{"formula": "Ti2Mo5CrN8", "sg": "P3m1, #156", "case": "boron substituting for nitrogen (BN) (site 4 of 8), 12.5% B doping", "xc": "PBEsol", "density of electronic states g(E) within roughly 0.4 eV on either side of the Fermi level [states/eV per atom]": 0.461, "net spin magnetisation per cell [μ_B]": 0.000, "highest spin moment of any atom [μ_B]": 0.000}